Simulation summary

We ran a mean-field microkinetic model on RPBE//rev-vdW-DF2 (worse than guessing on published processes) on thermal ALD of W on W(110) from WOCl4, then Al(CH3)3 (doses: 10 Pa for 2 s then 100 Pa for 10 s, with 5 s purges) (remark: this model missed its lab check; saturation is unsure, as dense layers rebuild the surface; no growth of W, with solid C favoured; that may be false, as this functional puts deposition too far uphill) and found that its net W deposition per ALD cycle at 100 °C is 0.00 atoms/nm², its net W deposition per ALD cycle at 200 °C is 0.00 atoms/nm², its net W deposition per ALD cycle at 300 °C is 0.00 atoms/nm² and its net W deposition per ALD cycle at 400 °C is 0.00 atoms/nm².